Relaxed structures from a DFT study of a vacancy of Hf next to a vacancy of O in HfO2 (P21/c)

They can include metastable forms and reference structures, such as a clean host or a free molecule. Learned potentials proposed many of the starting structures, and made any amorphous part.

A periodic cell (Hf47O95), relaxed in HSE06:
142
Lattice="-4.2489 10.3633 -5.2169 4.2489 10.3633 5.2169 11.0918 -5.1816 -5.2374" pbc="T T T"
O 6.012 6.636 -7.788
O 6.699 9.089 -7.753
O 6.51 3.734 -7.663
O 8.727 6.311 -7.539
O 8.49 0.9 -7.055
O 8.493 11.283 -7.065
O 3.33 6.034 -7.038
Hf 5.12 4.978 -6.797
Hf 5.091 10.147 -6.784
Hf 7.252 7.566 -6.39
Hf 7.264 2.382 -6.348
Hf 2.237 7.565 -6.346
O 8.956 3.61 -6.111
O 8.997 -1.683 -6.034
O 3.874 3.502 -5.972
O 3.92 8.648 -6.018
O 9.004 8.673 -6.045
O -1.243 8.742 -5.883
O 10.813 -3.796 -5.473
O 10.829 1.278 -5.376
O 0.632 6.441 -5.35
O 5.731 11.611 -5.354
O 5.734 1.253 -5.346
O 5.748 6.438 -5.275
O 10.89 6.434 -5.333
O 0.597 11.616 -5.295
O 10.888 11.579 -5.334
O 6.211 3.916 -5.084
O 1.144 9.089 -5.125
O 6.242 9.072 -5.149
O 8.178 6.677 -4.701
O 8.065 1.725 -4.457
O 8.075 12.045 -4.457
O 2.938 6.866 -4.422
O 2.934 12.059 -4.432
Hf 9.754 2.816 -4.163
Hf -0.365 7.82 -4.247
Hf 9.747 7.97 -4.177
Hf 9.834 -2.467 -4.137
Hf 4.657 2.79 -4.143
Hf 4.66 7.96 -4.136
Hf 4.652 13.168 -4.149
Hf 9.799 13.233 -4.135
Hf -0.453 13.183 -4.011
Hf 6.906 0.206 -3.714
Hf 11.981 0.224 -3.721
Hf 1.811 5.354 -3.681
Hf 6.862 5.385 -3.719
Hf 12.017 5.393 -3.673
Hf 1.767 10.584 -3.714
Hf 6.885 10.583 -3.733
Hf 11.971 10.572 -3.71
Hf 6.872 15.765 -3.717
O -2.16 11.997 -3.641
O 8.604 -0.892 -3.426
O 8.562 4.266 -3.403
O 3.427 9.44 -3.404
O 8.532 9.386 -3.402
O 3.448 14.655 -3.405
O 8.535 14.66 -3.41
O 3.438 4.213 -3.307
O 10.413 1.36 -2.761
O 10.415 6.513 -2.754
O 10.408 11.634 -2.755
O 5.303 11.671 -2.757
O 5.309 1.322 -2.717
O 0.26 6.488 -2.736
O 5.279 6.476 -2.698
O 0.263 11.701 -2.67
O 5.288 16.88 -2.741
O 0.297 9.072 -2.628
O 5.79 -1.333 -2.513
O 0.652 3.82 -2.509
O 5.775 3.844 -2.474
O 10.887 3.862 -2.53
O 5.77 9.004 -2.529
O 10.896 9.025 -2.521
O 0.671 14.222 -2.47
O 5.766 14.19 -2.52
O 7.664 6.139 -1.908
O 7.631 11.249 -1.859
O 2.486 0.891 -1.773
O 7.626 0.883 -1.828
O 2.497 6.007 -1.763
O 12.734 6.074 -1.834
O 2.509 11.211 -1.815
O 2.52 16.452 -1.791
Hf 9.331 4.971 -1.55
Hf 4.218 15.325 -1.566
Hf 4.213 -0.197 -1.517
Hf 4.196 4.903 -1.455
Hf -0.932 4.96 -1.515
Hf 4.229 10.143 -1.545
Hf 9.334 10.136 -1.546
Hf -0.91 15.356 -1.503
Hf -0.884 10.255 -1.437
Hf 1.223 2.381 -1.159
Hf 6.432 2.372 -1.088
Hf 11.559 2.391 -1.092
Hf 1.314 7.54 -1.08
Hf 6.428 7.545 -1.098
Hf 11.565 7.561 -1.1
Hf 1.363 12.746 -1.072
Hf 6.465 12.738 -1.102
Hf 1.279 17.995 -1.049
O 8.119 3.494 -0.798
O 13.169 3.553 -0.781
O 2.999 8.657 -0.824
O 8.112 8.685 -0.774
O 3.058 13.824 -0.818
O 2.975 3.351 -0.645
O 4.862 6.431 -0.103
O 9.98 6.447 -0.139
O 4.887 11.625 -0.147
O 0.15 19.369 -0.005
O 0.266 3.939 0.104
O 5.343 3.924 0.138
O 10.433 3.926 0.093
O 0.238 9.118 0.082
O 5.329 9.104 0.088
O 10.455 9.109 0.096
O 0.233 14.249 0.13
O 5.359 14.302 0.105
O 2.045 6.924 0.766
O 7.194 6.87 0.763
O 12.302 6.894 0.778
O 7.206 12.039 0.776
O 2.093 12.075 0.793
O 2.064 17.352 0.88
Hf 3.778 7.998 1.082
Hf 8.899 7.994 1.07
Hf 3.797 13.17 1.06
Hf 6.001 5.426 1.546
Hf 6.008 10.565 1.513
O 2.648 4.389 1.805
O 2.61 9.47 1.837
O 2.626 14.694 1.785
O 7.696 9.448 1.863
O 4.456 11.689 2.433
O 4.437 6.55 2.508
O 4.942 9.05 2.687
Hf 3.388 10.149 3.756

A periodic cell (Hf47O95, charge -2), relaxed in HSE06:
142
Lattice="-4.2489 10.3633 -5.2169 4.2489 10.3633 5.2169 11.0918 -5.1816 -5.2374" pbc="T T T"
O 5.97 6.638 -7.792
O 6.527 3.711 -7.675
O 6.716 9.063 -7.732
O 8.497 11.268 -7.051
O 8.486 0.851 -7.04
O 3.323 6 -7.018
O 8.497 6.031 -6.918
Hf 5.158 4.979 -6.807
Hf 5.112 10.129 -6.775
Hf 7.301 7.496 -6.364
Hf 7.3 2.375 -6.348
Hf 2.242 7.544 -6.336
O 9.048 3.443 -6.107
O 8.982 -1.688 -6.037
O 3.906 3.473 -6.011
O 3.923 8.629 -6.035
O 9.031 8.651 -6.033
O -1.232 8.721 -5.911
O 10.708 -3.803 -5.488
O 10.843 1.264 -5.366
O 5.731 11.625 -5.352
O 5.745 1.256 -5.349
O 0.625 6.425 -5.338
O 5.735 6.42 -5.273
O 10.867 6.454 -5.294
O 0.629 11.604 -5.333
O 10.887 11.579 -5.339
O 6.243 3.921 -5.099
O 1.142 9.085 -5.136
O 6.204 9.115 -5.118
O 8.054 1.731 -4.417
O 2.92 6.895 -4.419
O 8.027 6.93 -4.39
O -2.142 12.142 -4.438
O 2.92 12.073 -4.416
O 8.058 12.077 -4.436
Hf 4.675 2.806 -4.161
Hf 9.763 2.806 -4.168
Hf -0.362 7.826 -4.239
Hf -0.534 13.157 -4.151
Hf 4.648 13.162 -4.154
Hf 9.835 -2.478 -4.131
Hf 4.66 7.978 -4.143
Hf 9.741 7.999 -4.134
Hf 9.809 13.229 -4.144
Hf 6.914 0.199 -3.705
Hf 11.98 0.209 -3.714
Hf 1.802 5.345 -3.666
Hf 6.866 5.403 -3.706
Hf 12.006 5.399 -3.675
Hf 1.723 10.589 -3.709
Hf 6.876 10.591 -3.727
Hf 11.987 10.573 -3.704
Hf 6.875 15.757 -3.704
O 8.606 4.332 -3.457
O 8.616 -0.886 -3.424
O 3.505 4.305 -3.403
O 3.416 9.462 -3.411
O 8.575 9.492 -3.415
O 3.462 14.671 -3.421
O 8.557 14.677 -3.431
O 10.418 1.342 -2.753
O 10.417 11.63 -2.757
O 5.291 11.683 -2.752
O 5.323 1.324 -2.733
O 0.242 6.49 -2.726
O 5.301 6.523 -2.705
O 10.401 6.517 -2.728
O 0.298 9.069 -2.655
O 0.165 11.704 -2.692
O 5.285 16.875 -2.729
O 5.797 -1.348 -2.517
O 0.677 3.821 -2.494
O 5.799 3.842 -2.501
O 10.888 3.847 -2.523
O 5.762 9.028 -2.515
O 10.896 9.021 -2.513
O 0.688 14.234 -2.463
O 5.767 14.19 -2.519
O 2.534 0.872 -1.847
O 7.622 0.854 -1.807
O 7.605 6.039 -1.8
O 2.516 6.065 -1.796
O 12.704 6.053 -1.822
O 2.462 11.212 -1.817
O 7.61 11.233 -1.826
O 2.511 16.432 -1.775
Hf 4.205 15.311 -1.556
Hf 4.229 -0.214 -1.541
Hf -0.896 4.922 -1.51
Hf 4.241 4.962 -1.504
Hf 9.334 4.97 -1.544
Hf 4.209 10.152 -1.547
Hf 9.34 10.157 -1.542
Hf -0.896 15.33 -1.51
Hf -0.947 10.282 -1.407
Hf 6.437 2.372 -1.097
Hf 11.565 2.387 -1.092
Hf 1.295 7.553 -1.085
Hf 6.434 7.556 -1.09
Hf 11.562 7.56 -1.087
Hf 6.467 12.749 -1.098
Hf 1.332 12.761 -1.074
Hf 1.276 17.991 -1.06
Hf 1.341 2.298 -0.984
O 8.156 3.446 -0.83
O 3.06 3.492 -0.826
O 13.179 3.537 -0.794
O 8.142 8.649 -0.812
O 2.99 8.671 -0.822
O 3.062 13.801 -0.818
O 4.861 6.449 -0.1
O 9.968 6.437 -0.127
O 4.884 11.624 -0.145
O 0.157 19.371 -0.019
O 0.245 3.948 0.118
O 5.38 3.938 0.106
O 10.438 3.931 0.098
O 0.25 9.124 0.103
O 5.326 9.108 0.078
O 10.452 9.113 0.098
O 0.254 14.266 0.135
O 5.362 14.291 0.105
O 2.048 6.92 0.765
O 7.173 6.898 0.798
O 12.265 6.917 0.803
O 2.089 12.08 0.805
O 7.204 12.07 0.779
O 2.056 17.367 0.891
Hf 3.775 8.001 1.079
Hf 8.903 7.978 1.069
Hf 3.818 13.153 1.098
Hf 5.984 5.403 1.542
Hf 6.01 10.579 1.507
O 2.643 4.372 1.799
O 2.606 9.477 1.826
O 7.719 9.454 1.822
O 2.637 14.684 1.781
O 4.46 11.657 2.446
O 4.433 6.548 2.503
O 4.952 9.038 2.674
Hf 3.385 10.163 3.745

A periodic cell (Hf47O95, charge -3, net moment 1 μB), relaxed in HSE06:
142
Lattice="-4.2489 10.3633 -5.2169 4.2489 10.3633 5.2169 11.0918 -5.1816 -5.2374" pbc="T T T"
Hf 7.739 5.464 -8.829
O 6.015 6.393 -8.1
O 6.556 9.13 -7.871
O 6.646 3.822 -7.726
O 8.468 0.849 -7.052
O 8.496 5.958 -7.059
O 3.33 6.038 -7.027
O 8.459 11.16 -6.968
Hf 5.122 10.084 -6.754
Hf 5.146 5.066 -6.739
Hf 7.3 2.376 -6.32
Hf 2.183 7.551 -6.307
O 9.053 3.395 -6.052
O 9.012 -1.709 -6.026
O 3.924 3.483 -6.027
O -1.201 8.633 -6.042
O 3.866 8.631 -6.039
O 10.864 -3.888 -5.4
O 5.729 1.251 -5.354
O 5.73 11.688 -5.369
O 10.847 1.229 -5.343
O 0.598 6.426 -5.344
O 10.845 6.441 -5.349
O 0.622 11.619 -5.345
O 10.85 11.634 -5.341
O 5.523 6.313 -5.183
O 6.275 3.891 -5.122
O 1.089 9.113 -5.117
O 6.072 9.244 -5.06
O 8.056 1.693 -4.431
O 2.874 6.94 -4.401
O -2.162 12.083 -4.442
O 2.926 12.084 -4.419
O 8.033 12.113 -4.427
O 8.043 6.928 -4.274
Hf 4.67 2.834 -4.16
Hf 9.675 7.938 -4.152
Hf 4.71 7.968 -4.196
Hf 4.653 13.164 -4.157
Hf 9.785 -2.389 -4.108
Hf 9.764 2.808 -4.143
Hf -0.456 7.984 -4.129
Hf -0.469 13.166 -4.128
Hf 9.756 13.203 -4.133
Hf 6.865 5.461 -3.753
Hf 6.875 0.208 -3.697
Hf 11.946 0.152 -3.678
Hf 1.762 5.412 -3.699
Hf 11.976 5.398 -3.71
Hf 1.768 10.555 -3.69
Hf 6.851 10.586 -3.744
Hf 11.963 10.567 -3.714
Hf 6.878 15.762 -3.703
O -1.621 9.464 -3.45
O 8.613 9.546 -3.5
O 8.486 -0.948 -3.403
O 3.463 4.312 -3.409
O 8.593 4.306 -3.433
O 3.468 9.482 -3.4
O 8.54 14.641 -3.422
O 3.471 14.686 -3.433
O 5.294 1.332 -2.738
O 10.435 1.376 -2.731
O 0.181 6.505 -2.719
O 5.296 6.537 -2.663
O 10.43 6.513 -2.731
O 0.207 11.698 -2.73
O 5.3 11.697 -2.744
O 10.412 11.694 -2.744
O 5.281 16.876 -2.74
O 5.752 -1.343 -2.507
O 0.661 3.84 -2.521
O 5.766 3.837 -2.506
O 10.909 3.868 -2.503
O 0.691 9.008 -2.504
O 5.802 9.033 -2.486
O 10.891 9.027 -2.515
O 0.685 14.216 -2.498
O 5.766 14.203 -2.51
O 2.503 0.873 -1.831
O 7.616 0.869 -1.818
O 2.49 6.048 -1.796
O 7.575 6.008 -1.763
O 12.74 6.065 -1.826
O 2.504 11.236 -1.804
O 7.612 11.228 -1.811
O 2.483 16.413 -1.805
Hf 9.33 10.151 -1.557
Hf 4.214 -0.212 -1.537
Hf -0.9 4.953 -1.524
Hf 4.23 4.973 -1.53
Hf 9.311 4.969 -1.544
Hf 4.224 10.134 -1.548
Hf -0.962 10.163 -1.548
Hf 4.211 15.329 -1.538
Hf -0.863 15.354 -1.508
Hf 1.325 2.38 -1.096
Hf 6.441 2.362 -1.106
Hf 11.551 2.38 -1.105
Hf 1.31 7.554 -1.067
Hf 6.429 7.551 -1.095
Hf 11.553 7.561 -1.096
Hf 1.305 12.727 -1.089
Hf 6.473 12.754 -1.103
Hf 1.319 17.943 -1.067
O 3.043 3.479 -0.79
O 8.148 3.456 -0.818
O 13.279 3.465 -0.834
O 3.036 8.64 -0.794
O 8.16 8.63 -0.846
O 3.03 13.827 -0.815
O 4.857 6.436 -0.088
O 9.959 6.449 -0.137
O 4.884 11.627 -0.138
O 0.267 3.914 0.069
O 5.351 3.929 0.113
O 10.456 3.946 0.091
O 0.248 9.094 0.139
O 5.343 9.109 0.109
O 10.447 9.111 0.09
O 0.19 14.301 0.078
O 5.35 14.294 0.097
O 0.232 19.486 0.118
O 2.062 6.901 0.836
O 7.166 6.923 0.812
O 12.26 6.903 0.775
O 2.067 12.085 0.792
O 7.187 12.099 0.791
O 2.067 17.252 0.803
Hf 3.764 7.991 1.088
Hf 8.9 7.987 1.064
Hf 3.789 13.171 1.064
Hf 6.003 5.403 1.521
Hf 6.008 10.589 1.498
O 2.616 9.51 1.808
O 7.721 9.503 1.774
O 2.595 14.658 1.794
O 2.603 4.273 1.88
O 4.43 6.523 2.512
O 4.445 11.697 2.464
O 4.924 9.035 2.72
Hf 3.37 10.162 3.708

A periodic cell (Hf47O95, charge -2), relaxed in HSE06:
142
Lattice="-4.2489 10.3633 -5.2169 4.2489 10.3633 5.2169 11.0918 -5.1816 -5.2374" pbc="T T T"
O 5.954 6.642 -7.796
O 6.498 3.721 -7.652
O 6.703 9.067 -7.744
O 8.473 0.881 -7.056
O 8.576 6.285 -7.085
O 8.517 11.273 -7.083
O 3.309 6.023 -7.025
Hf 5.128 4.992 -6.799
Hf 5.106 10.121 -6.769
Hf 7.286 7.526 -6.355
Hf 7.267 2.379 -6.333
Hf 2.193 7.549 -6.32
O -1.171 8.597 -6.082
O 9.017 -1.696 -6.037
O 3.884 3.496 -5.979
O 8.984 3.488 -6.045
O 3.911 8.632 -6.025
O 8.981 8.731 -5.965
O 10.898 -3.801 -5.454
O 10.842 1.247 -5.351
O 0.653 6.421 -5.351
O 5.734 11.626 -5.359
O 5.725 1.256 -5.34
O 5.738 6.419 -5.27
O 10.868 6.424 -5.349
O 0.589 11.64 -5.32
O 10.844 11.565 -5.341
O 6.22 3.919 -5.068
O 1.121 9.119 -5.136
O 6.203 9.122 -5.117
O 8.069 12.063 -4.452
O 8.054 1.706 -4.427
O 2.94 6.898 -4.407
O 8.045 6.875 -4.421
O 2.911 12.084 -4.425
Hf 9.762 2.818 -4.16
Hf 9.756 7.965 -4.16
Hf 9.834 -2.466 -4.129
Hf 4.651 2.81 -4.139
Hf -0.482 8.028 -4.138
Hf 4.669 7.976 -4.146
Hf -0.281 13.249 -4.084
Hf 4.645 13.158 -4.147
Hf 9.808 13.23 -4.138
Hf 6.905 0.197 -3.713
Hf 11.987 0.208 -3.723
Hf 1.748 5.42 -3.709
Hf 6.858 5.395 -3.687
Hf 11.98 5.371 -3.72
Hf 1.751 10.537 -3.685
Hf 6.894 10.586 -3.724
Hf 11.972 10.576 -3.734
Hf 6.869 15.762 -3.706
O -1.463 9.563 -3.502
O 8.611 -0.902 -3.425
O 8.571 4.296 -3.407
O 3.496 9.5 -3.434
O 8.571 9.456 -3.394
O 3.48 14.685 -3.438
O 8.538 14.664 -3.416
O 3.423 4.258 -3.342
O 10.431 1.333 -2.755
O 10.412 11.631 -2.757
O 5.317 11.684 -2.754
O 5.322 1.322 -2.725
O 0.191 6.523 -2.727
O 5.268 6.488 -2.689
O 10.416 6.488 -2.739
O 0.223 11.748 -2.735
O 5.28 16.883 -2.747
O 5.79 -1.34 -2.515
O 5.749 3.837 -2.464
O 10.882 3.847 -2.508
O 0.64 3.855 -2.534
O 0.77 9.032 -2.489
O 5.793 9.005 -2.511
O 10.901 9 -2.525
O 0.707 14.244 -2.492
O 5.767 14.195 -2.509
O 12.751 6.074 -1.85
O 2.473 0.882 -1.755
O 7.629 0.853 -1.817
O 2.477 6.022 -1.79
O 7.608 6.051 -1.797
O 2.522 11.231 -1.819
O 7.625 11.243 -1.823
O 2.503 16.402 -1.799
Hf -1.066 10.193 -1.674
Hf 9.344 10.141 -1.55
Hf 4.2 -0.215 -1.523
Hf 4.174 4.948 -1.503
Hf -0.932 4.982 -1.521
Hf 9.335 4.965 -1.533
Hf 4.232 10.145 -1.547
Hf -0.906 15.319 -1.497
Hf 4.224 15.336 -1.535
Hf 1.219 2.415 -1.219
Hf 6.457 2.341 -1.108
Hf 11.566 2.379 -1.097
Hf 11.582 7.545 -1.11
Hf 1.304 7.586 -1.085
Hf 6.434 7.555 -1.091
Hf 1.319 12.704 -1.071
Hf 6.464 12.751 -1.096
Hf 1.293 17.967 -1.06
O 8.142 3.451 -0.822
O 13.168 3.558 -0.786
O 3.06 8.636 -0.809
O 8.151 8.649 -0.805
O 3.042 13.817 -0.826
O 2.988 3.355 -0.652
O 4.89 11.618 -0.15
O 4.878 6.427 -0.105
O 9.985 6.451 -0.132
O 0.15 19.349 -0.029
O 0.291 3.918 0.096
O 5.368 3.947 0.134
O 10.431 3.929 0.102
O 0.254 9.058 0.141
O 5.362 9.109 0.093
O 10.477 9.112 0.091
O 0.257 14.254 0.106
O 5.349 14.289 0.106
O 2.102 6.861 0.784
O 7.183 6.942 0.81
O 12.31 6.881 0.768
O 2.093 12.044 0.776
O 7.182 12.083 0.805
O 2.058 17.273 0.805
Hf 3.77 13.175 1.038
Hf 3.783 7.995 1.083
Hf 8.919 8.007 1.072
Hf 6.008 10.569 1.501
Hf 6.043 5.456 1.554
O 2.588 4.184 1.843
O 2.609 9.465 1.833
O 7.742 9.527 1.793
O 2.604 14.667 1.792
O 4.45 11.707 2.422
O 4.44 6.539 2.503
O 4.949 9.057 2.675
Hf 3.394 10.144 3.743
